{"compound": "amorphous Al2O3 surface bearing 7.2 OH groups per nm²", "system": "full inhibitor layer of iodoethane (bound by EtI + H* → C2H5* + HI), 4.5 molecules per nm² in a 1.11 nm² surface cell", "method": "ωB97M-V//r²SCAN+rVV10", "remark": "r2SCAN+rVV10 missed its lab check on layers' densities and losses; one patch of a glass that a learned potential made; the full layer is unfavourable at 200 °C and 100 Pa; the slab has a lower form", "mean energy of reaction per molecule [eV]": 0.28, "reaction energy for re-adsorption of the most weakly bound molecule [eV]": 0.32}
{"compound": "cubic yttrium sesquioxide", "system": "sulfur atom occupying an oxygen lattice site", "method": "r²SCAN with HSE06 band edges", "remark": "the host's gap may be too narrow; the carriers probably lie mostly on the host's atoms", "(+2/0) charge transition level above the VBM [eV]": 1.67, "(+2/0) charge transition level below the CBM [eV]": 3.98}
{"compound": "surface reaction CH3CH2OH_ads → CH3CHOH_ads + H_ads on Mo(110) with 5.3 × 10¹⁴ cm⁻² of preadsorbed Br", "system": "surface cell area 1.12 nm²", "method": "harmonic transition-state theory on rev-vdW-DF2", "remark": "this method missed its lab check on clean surfaces' barriers; the layer rearranges into a higher form than its reference, and a lower one may exist; the barrier may be too high, as the path starts above the reactants' lowest state", "log10 of the rate constant of the forward reaction in s⁻¹ at 200 °C": 3.7, "log10 of the rate constant of the forward reaction in s⁻¹ at 300 °C": 5.0, "log10 of the rate constant of the forward reaction in s⁻¹ at 400 °C": 6.0, "log10 of the reverse rate constant in s⁻¹ at 300 °C, per site at unit coverages": 5.9}
{"compound": "InGaZnO4", "space_group": "P2/m", "system": "Sn on Ga's site next to interstitial O, Ga and Zn ordered in rows, charge -1, atom: Zn with 6 O at 1.88 to 2.30 Å, 1.9 Å from the defect", "method": "PBEsol ΔSCF on r²SCAN geometries", "remark": "such values missed their lab check, which had only other elements", "Zn 2p core-electron binding energy shift (ΔCEBE) relative to the pristine lattice [eV]": -0.81}
{"compound": "rutile-type TiO2 with 1 substitutional Mg on the Ti sublattice and 1 vacancy on the O sublattice per 8-formula-unit cell", "system": "lowest-energy configuration found, (110) film under +2% biaxial strain, space group P1, ideal rutile axes with a ≤ b", "method": "PBEsol on r²SCAN+rVV10 geometries", "remark": "not checked against measurements; for one orientation of the dopants", "average a-axis dynamical effective charge of magnesium [e]": 2.32, "average Born effective charge of Mg along the b axis [e]": 2.36, "average c-axis Born charge of magnesium [e]": 2.40, "average a-axis dynamical effective charge of titanium [e]": 5.23, "average Born effective charge of Ti along the b axis [e]": 5.44, "average c-axis Born charge of titanium [e]": 6.24}
{"compound": "the aqueous cleavage of the Si-C bond of SiF3-CH3 (a cluster model of a low-k organosilicate) by two HF", "system": "3 further explicit waters, etchant at 1 mol/L, its parts already together, associative path", "method": "DLPNO-CCSD(T)/CBS//B3LYP-D4 plus ωB97M-V/SMD solvation", "remark": "this method missed its lab check", "ΔG_RC relative to isolated reactants (T = 25 °C) [kJ/mol]": 31.8, "ΔG_TS1 referenced to the separate reactants (Si–F bond making and H transfer, T = 25 °C) [kJ/mol]": 55.0, "ΔG of the adduct intermediate with respect to the separate reactants at 25 °C [kJ/mol]": 44.3, "Gibbs energy of the second transition state relative to the separated reactants (Si-F forms, Si-C breaks and H transfer, 25 °C) [kJ/mol]": 151.9, "G(product complex) − G(separated reactants) at 25 °C [kJ/mol]": -88.8}
{"compound": "beta-Si3N4", "space_group": "P63/m", "system": "V on Si's site, charge -1, 2 unpaired electrons, no free-carrier scattering, 1e20 defects/cm³, averaged over directions", "method": "PBEsol (partly with r²SCAN force constants) + T-matrix and Boltzmann transport", "remark": "the same calculation in r2SCAN missed its lab check on dopants that give free carriers; the defect's scattering is probably a little low; leaves out scattering by the defect's spin or reorientation; this method makes the pure crystal's conductivity far too high", "κ_L at 200 K [W m⁻¹ K⁻¹]": 93.3, "κ_L at 400 K [W m⁻¹ K⁻¹]": 54.1, "κ_L at 600 K [W m⁻¹ K⁻¹]": 39.3}
{"compound": "aqueous oxidation of the Si-Si bond of SiH2-SiH2 in the ring SiH2(SiH2)3 (a cluster model of amorphous silicon) by HO2⁻", "system": "extra explicit H2O: 3, etchant: 1 mol/L, reaction type: multistep oxidation", "method": "r²SCAN-D4/SMD//B3LYP-D4", "remark": "this method missed its lab check", "activation free energy at 25 °C (largest rise from the reactants or any earlier minimum, on or off the pathway) [kJ/mol]": 31.5, "log₁₀(k_TST/s⁻¹) per bond (25 °C, [etchant] = 1 M)": 7.3}